First-principles data

Compound, Symmetry, Method, Optical reflectivity R at 450 nm [%], Optical reflectivity R at 550 nm [%], Optical reflectivity R at 633 nm [%], Optical reflectivity R at 650 nm [%]
Zr2Ni9Ge, "P4/mmm, No. 123", r²SCAN, 55, 57, 66, 66